Simulation summary

| Compound | Symmetry | System | Functional | Result |
|---|---|---|---|---|
| Ho(SH)S | P21/m | - | Boltzmann equation in the hybrid HSE06 | mean relative phonon linewidth at room temperature (BTE, HSE06) 33.44 % |
| rhombohedral Ga4 Hg1 Sb4 Te1 | R3m | temperature: 300 | Boltzmann equation in the hybrid HSE06 | mean relative phonon linewidth at room temperature (BTE, HSE06) 1.70 %; κC/(κP + κC) at room temperature (phonon BTE, HSE06) 1.94 % |
| monoclinic calcium manganese oxide (Ca2Mn3O8) | C2/m | temperature: 300 | Boltzmann equation in the hybrid HSE06 | mean relative phonon linewidth at room temperature (BTE, HSE06) 0.90 %; κC/(κP + κC) at room temperature (phonon BTE, HSE06) 2.00 % |
| rutile TiO2 | P42/mnm | temperature: 300 | Boltzmann equation in the hybrid HSE06 | mean relative phonon linewidth at room temperature (BTE, HSE06) 22.60 % |
| rhombohedral nickel scandium bromide (NiSc7Br12) | R-3 | temperature: 300 | Boltzmann equation in the hybrid HSE06 | mean relative phonon linewidth at room temperature (BTE, HSE06) 3.32 %; κC/(κP + κC) at room temperature (phonon BTE, HSE06) 17.55 % |
| orthorhombic Cr2 O8 Sn1 Te1 | Cmmm | temperature: 300 | Boltzmann equation in the hybrid HSE06 | mean relative phonon linewidth at room temperature (BTE, HSE06) 0.60 %; κC/(κP + κC) at room temperature (phonon BTE, HSE06) 1.00 % |
| antifluorite Na2Te | - | temperature: 300 | Boltzmann equation in the hybrid HSE06 | mean relative phonon linewidth at room temperature (BTE, HSE06) 2.45 % |
| orthorhombic lutetium aluminum carbide (LuAl3C3) | Pbca | temperature: 300 | Boltzmann equation in the hybrid HSE06 | mean relative phonon linewidth at room temperature (BTE, HSE06) 3.72 %; κC/(κP + κC) at room temperature (phonon BTE, HSE06) 10.58 % |